1. gas-phase reaction Ga(iPr-amd) + H2O → Ga(OH) + HiPr-amd, iPr-amd: N,N'-diisopropylacetamidinato: transition-state theory on CCSD(T)//PBE0-D3(BJ) (remark: not checked against measurements; the saddle lies below the separated products; the reactants first form a complex; the barrier from the reactants' complex may be much higher) log10 of the rate per molecule in s⁻¹ under 100 Pa of the co-reactant (200 °C) 2.4, log10 of the rate per molecule in s⁻¹ under 100 Pa of the co-reactant (300 °C) 2.2, log10 of the rate per molecule in s⁻¹ under 100 Pa of the co-reactant (400 °C) 2.1
2. β-Si₃N₄ (space group P6₃/m), Pt_Si center, total magnetization (μB): 1 for q = +1, 0 for q = 0: r2SCAN + one-dimensional multiphonon theory with HSE06 coupling (remark: depends on where the coupling is taken; such values missed their lab check badly, and real capture can be far faster) direct multiphonon capture cross-section at 300 K (hole capture at charge 0) 1.7e-15 cm²
3. one Li atom on free-standing pristine monolayer 1H-WSe₂, at 4% biaxial tension: rev-vdW-DF2 on r2SCAN+rVV10 geometries (remark: the same calculation in r2SCAN+rVV10 missed its lab check) binding energy (at its deepest site, against the free atom, positive if bound) 1.62 eV, energy relative to the free atom (at the transition state for passing through) 0.98 eV
4. ZnGaInO₄ (space group P2/m), Gaᵢ center, ordered cations, ground-state configuration in each charge state: HSE06 hybrid DFT (remark: the same atoms are lower as another defect; not checked against measurements) relaxation volume (charge +3, Fermi level at the valence band top) 24.0 Å³, relaxation volume (charge +3, Fermi level at the conduction band bottom) 35.0 Å³, slope of the formation energy with tensile biaxial strain in the (001) plane (charge +3, Fermi level at the valence band top) 278 meV/%, slope of the formation energy with tensile strain under uniaxial stress along [100] (charge +3, Fermi level at the valence band top) 47 meV/%
5. wurtzite Al0.67Sc0.33N with Gd on 12.5% of the cation sites, stress-free, one quasi-random Al26Sc16Gd6N48 cell, single domain: DFT-LDA (remark: not checked against measurements) elastic constant C11 260 GPa, elastic constant C12 154 GPa, elastic constant C13 135 GPa, elastic constant C33 177 GPa, elastic constant C44 93 GPa
6. gaseous IrMe(CO)3⁺, doublet, cation of: tricarbonyl(methyl)iridium: ωB97X-D3(BJ) shortest Ir-C distance (center to ligand) 1.979 Å, longest Ir-C distance (center to ligand) 2.106 Å, smallest C-Ir-C angle 85 degrees, largest C-Ir-C angle 178 degrees
7. amorphous oxide of In and Ga in the atomic ratio 1:5, O atom (bonded to 3 Ga at 1.84 to 1.98 Å) (the 4th highest in coupling of 4 such), pristine, quenched model 1: HSE06 on r2SCAN geometries (remark: such values missed their lab check; a learned potential made the glass) quadrupole coupling C_Q of ¹⁷O 5.51 MHz
8. gaseous Sn(OMe)2⁺, doublet, rearranged, cation of: dimethoxotin: ωB97X-D3(BJ) zero-point energy 2.218 eV
9. one K atom on suspended single-layer 1H-MoSe₂ with two adjacent Se2 double vacancies, each an empty column, at the top of the penetration barrier: r2SCAN+rVV10 distance from the sheet's mid-plane 0.23 Å, Bader charge of K 0.73 e, Hirshfeld moment of K 0.01 μB, net spin moment 1 μB, shortest K-Mo distance 2.87 Å, shortest K-Se distance 3.19 Å
10. surface-bound IrF₅ on IrSi (011) in the b < a < c axis setting, Si-terminated: RPBE//rev-vdW-DF2 (remark: the same calculation in rev-vdW-DF2 missed its lab check on binding energies; some starts fell apart, so it may be short-lived) harmonic free energy of adsorption at 10 Pa (200 °C) -2.95 eV, harmonic free energy of adsorption at 10 Pa (300 °C) -2.65 eV, harmonic free energy of adsorption at 10 Pa (400 °C) -2.36 eV
11. polar orthorhombic (Pca21) Hf0.5Zr0.5O2 with Ce on 6.25% of the cation sites, (111) film at -2% biaxial strain, one quasi-random Hf15Zr15Ce2O64 cell, single domain, axis 1 the long one and 3 along the polarization as counted from fluorite: DFT-LDA (remark: not checked against measurements) piezoelectric constant e33 -2.17 C/m², piezoelectric constant e31 -0.93 C/m², piezoelectric constant e32 -1.65 C/m², piezoelectric constant e15 -0.04 C/m², piezoelectric constant e24 0.81 C/m²
12. the reaction MoO2(NH)Cl2* + H* → MoO2(NH)Cl* + HCl* on Mo/N-terminated β-Mo2N(001): harmonic transition-state theory on rev-vdW-DF2 (remark: this method missed its lab check on barriers; only an estimate, as no saddle converged) log10 of the forward rate constant in s⁻¹ (200 °C, per site at unit coverages) -8.3, log10 of the forward rate constant in s⁻¹ (300 °C, per site at unit coverages) -4.5, log10 of the forward rate constant in s⁻¹ (400 °C, per site at unit coverages) -1.8
13. a-SiO₂ with 4.1 surface OH sites per nm², band of the torsion of OH bonded to Si (one mode per cell) at the reacting site before the step O-H* + O-Hf(NEtMe)3* → (O)2Hf(NEtMe)2* + HNEtMe (earlier: Hf(NEtMe)4 binds at O-H and loses NEtMe as HNEtMe), cell covering 1.5 square nanometres: r2SCAN+rVV10 (remark: one small patch, and a learned potential made the glass) share of the named motion in the band 77 %
14. amorphous 2:1:1 indium-gallium-zinc oxide, O atom (neighbours Zn at 1.92 Å (which has 3 O), In at 2.10 Å (5 O), In at 2.12 Å (6 O); 2.68 Å from the defect) at interstitial H (charge -1; as H on metal; nearest metals Zn at 1.7 Å, Zn at 1.7 Å, In at 2.5 Å, Ga at 3.0 Å and Zn at 3.2 Å): r2SCAN ΔSCF (remark: not checked against measurements; a learned potential made the glass; usually not the lowest form at this charge; without the cell's charged background, about 0.2 eV higher per unit of positive charge) core-level O 1s binding-energy shift (relative to its element's mean in the defect-free film) -0.69 eV
15. free-standing (101) slab of nonpolar orthorhombic (Pbcn) HfO₂ with 3 cation layers, indexing cell: 4.9 × 5.7 × 5.2 Å, adsorbates: none: LDA on r2SCAN+rVV10 geometries (remark: not checked against measurements; the film left that phase as it relaxed, and what it became depends on the search) excess energy per surface area (mean of both faces, relative to the crystal) 1.483 J/m², energy relative to the bulk monoclinic (P21/c) phase 1444.0 meV per cation, magnitude of the difference between its faces' vacuum levels 0.04 eV
16. Ru (0001), bare, reaction RuO4 → RuO3* + O* at a full inhibitor layer of 3-hexyne (bound by hexyne → C6H9* + ½ H2; 3.2 per nm²), 1.57 nm² supercell, gas pressure 10 Pa: transition-state theory on rev-vdW-DF2//r2SCAN+rVV10 (remark: not checked against measurements; from a constrained structure, not a true saddle; its electronic state is in doubt; the adsorbed precursor is ionized, so this holds only at about one per cell; the top may be a constrained point on the way into the layer; with estimated vibrations) Arrhenius activation energy of the reaction from the adsorbed state (250 °C) 0.31 eV, log10 of the rate constant of the reaction from the adsorbed state in s⁻¹ (250 °C) 8.7
17. unsupported 2-cation-layer ZrO₂ (111) slab cleaved from the cubic Fm-3m phase, symmetry-restricted, without adsorbates: one-shot HSE06 on r2SCAN+rVV10 orbitals and geometries (remark: not checked against measurements; keeps its phase only while its symmetry is held) surface energy (mean of both faces) 0.94 J/m2, energy relative to the bulk monoclinic (P21/c) phase 828.1 meV per cation
18. AlBr₃ on the Al-terminated (110) surface of Al₃Ti: rev-vdW-DF2 zero-point energy change on adsorption 0 eV, net Bader charge on the adsorbate -1.20 e, work function change on adsorption (one adsorbate per 1.4 nm²) 0.55 eV, highest harmonic wavenumber of the adsorbate 346 cm-1
19. gas-phase dissociative ionization e⁻ + HfF(NMe2)3 → Hf(NMe2)3 + F⁺ + 2 e⁻: r2SCAN-D4//ωB97X-D3(BJ) (remark: not checked against measurements) thermochemical threshold energy at 0 K 24.57 eV
20. single substitutional Ta impurity in the surface plane of Pd(111): r2SCAN+rVV10 on rescaled rev-vdW-DF2 geometries (remark: the same calculation in rev-vdW-DF2 missed its lab check on pure metals) substitution energy (Ta taken from solid Ta, Pd returned to solid Pd) -2.37 eV, segregation energy (from the like site 4.5 Å deep, negative if this site is favored) 0.87 eV
21. YSi (space group Cmcm), Y–vacancy pair on the Si sublattice: r2SCAN + transition-state theory with r2SCAN vibrations (remark: this method missed its lab check on diffusion in compounds; a lower path may exist; uses lower magnetic states in which it wasn't relaxed) log10 of the defect's own diffusion coefficient in cm²/s at 300 °C (along b) -35.4
22. Rh(CH₃C(CH₂)CH₃)F₅* → RhF₅* + CH₃C(CH₂)CH₃* on the Al/Rh-terminated RhAl(110) surface: harmonic transition-state theory on optB88-vdW//rev-vdW-DF2 (remark: the same calculation in rev-vdW-DF2 missed its lab check on barriers; only an estimate, as no saddle converged) log10 of the forward rate constant in s⁻¹ (200 °C) 9.7, log10 of the forward rate constant in s⁻¹ (300 °C) 10.4, log10 of the forward rate constant in s⁻¹ (400 °C) 10.8, log10 of the backward rate constant in s⁻¹ (300 °C, per site at unit coverages) 1.7
23. the reaction Co(iPr-amd)2* → Co(CH3CH(CH3)NC(CH2)NCH(CH3)CH3)(iPr-amd)* + H* on Si-terminated CoSi2(111), iPr-amd: N,N'-diisopropylacetamidinate: r2SCAN+rVV10//rev-vdW-DF2 (remark: this method puts whole depositions too far uphill; may be bound too weakly, as this method favours another spin) reaction energy (each species adsorbed separately) -0.98 eV
24. the aqueous cleavage of the Si-Si bond of Si(SiH3)F2-SiH3 (a cluster model of silicon) by water (helped by F⁻), 3 further explicit waters, etchant at 1 mol/L, an alternative to the lowest path found, associative path: LC-ωPBE-D3(BJ)/SMD//B3LYP-D4 (remark: this method missed its lab check) Gibbs energy barrier at 25 °C (largest rise from the reactants or any minimum reached first) 83.3 kJ/mol
25. TiSi₂ (space group Fddd), silver diffusion by exchange with a vacancy, occupying the Si lattice site, associated with a missing Si atom, lattice constants in the order c > b > a: PBEsol on r2SCAN geometries (remark: not checked against measurements) solute-vacancy binding energy (positive if they attract) 0.63 eV
26. an isolated pair of neutral Ne and Hf atoms, lowest electronic state found, relative to the separate atoms: scalar-relativistic LDA (remark: not checked against measurements) interaction energy (0.25 Å apart) 6881.0 eV, interaction energy (0.3 Å apart) 4432.6 eV, interaction energy (0.35 Å apart) 2934.6 eV, interaction energy (0.4 Å apart) 2016.3 eV, interaction energy (0.45 Å apart) 1431.9 eV, interaction energy (0.5 Å apart) 1039.9 eV
27. diffusion of the pair of substitutional Fe and a vacancy on Ti sites along the Σ5 (310)[001] symmetric tilt grain boundary in rock-salt TiN: RPBE (remark: not checked against measurements) segregation energy from the same defect in bulk TiN (negative if bound) -1.12 eV
28. gaseous Rh(dmae)⁻, quartet, anion of: (2-dimethylaminoethoxo)rhodium: B2GP-PLYP-D3(BJ)//ωB97X-D3(BJ) (remark: the doublet is spin-contaminated, so the true gap may differ much; a ground state's spin is unsure) electronic energy of the doublet relative to the quartet 0.23 eV
29. Si2ON2 (space group Cmc21), interstitial Fe: DD-RSH-CAM (remark: a lower state may be missing; less sure for a partly filled d or f shell; the host's gap may be too wide; this method missed its lab check) transition level above valence band (+2/+1) 4.30 eV, transition level below conduction band (+2/+1) 3.81 eV, transition level above valence band (+1/-1) 6.11 eV, transition level below conduction band (+1/-1) 2.00 eV, transition level above valence band (-1/-2) 7.30 eV, transition level below conduction band (-1/-2) 0.81 eV
30. [YCl(OH)(H₂O)₆]⁺ dissolved in water, eight-coordinate dodecahedral, singlet spin state: ωB97M-V/SMD//B3LYP-D4 with no outer waters Wiberg bond order from Y to Cl 0.50, Wiberg bond order from Y to hydroxide 0.68, lowest Wiberg bond order from Y to water 0.26, highest Wiberg bond order from Y to water 0.30
31. free-standing α-Al₂O₃(01-12) slab (corundum, R-3c) with 8 cation layers, top and bottom surfaces each with 1 additional O bonded as peroxide per 24 Å² in-plane cell, indices in the 4.8 × 4.8 × 13.0 Å basis: r2SCAN+rVV10 (remark: not checked against measurements; the k-mesh can miss a band edge) ionisation energy (mean of both faces) 7.33 eV, electron affinity (mean of both faces) 2.99 eV, calculated band gap (counting any surface states) 4.35 eV
32. near-interface Si dangling bond backed by three N, Si₃N₄ on the polar faces of GaN, 5.1 Å into the amorphous Si3N4 from interface 2, the N face, (000-1), of GaN against Si3N4, total charge 0, reaction: Si-H → bare Si + H on a nearby anion: RPBE + transition-state theory with a kT/h prefactor (remark: one path at one site in one model; not checked against measurements) log10 of the zero-point-corrected forward rate per second (at 125 °C) -9.5, log10 of the zero-point-corrected forward rate per second (at 400 °C) -0.1, log10 of the zero-point-corrected reverse rate per second (at 125 °C) 7.1, log10 of the zero-point-corrected reverse rate per second (at 400 °C) 9.7